Calculations on barium cuprate (BaCuO2) (Cmmm) (+0.8% uniaxial strain along [010]) with hybrid DFT (HSE06) yield a volume of 15 Å³/atom.

Calculations on magnesium orthostannate (Mg2SnO4) (C2/m) (+0.75% uniaxial strain along [100]) with DFT-LDA yield a calculated smallest direct gap of 2.624 eV.

Calculations on ReCo2Si (Fm-3m) with DFT-LDA yield a density of states within about 0.2 eV of the Fermi level of 1.676 states/eV per atom, a mean Fermi velocity of 1.943 10⁵ m/s, a spin polarisation near the Fermi level of -27.32 % and a largest spin moment on one atom of 0.345 μB.

Calculations on CaSbAsO6 (P312) with DFT (PBEsol) yield a formation energy of -1.9 eV/atom.

With DFT (r2SCAN), we obtain for NbCo4Mo5 (P4/mmm) a net magnetic moment of 0.9 μB/atom.

Calculations on C10H10O4Se2 (P-1) (on the lattice of C10H10O4S2) with HSE06+D3 yield a calculated smallest direct gap of 3.936 eV and a hole mass (harmonic mean over directions) of 1.282 m_e.

Calculations on PbCd2SeTe2 (P3m1) (at 1 GPa) with hybrid DFT (HSE06) yield a change in volume of -2.651 %.

With CHGNet 0.3.0 (machine-learned potential), we obtain for LuNi2TaO6 (R3) a volume of 12 Å³/atom.